{"compound": "ZnGeN₂", "space_group": "P6̄m2", "method": "vdW-DF-cx", "lowest optical phonon frequency at Γ (imaginary shown as negative) [cm-1]": -237.5}